First-principles data

With r2SCAN meta-GGA, we obtain for hexagonal Mg₃BAsO₃ (P6₃/mmc) a volume of 13.5 Å3/atom.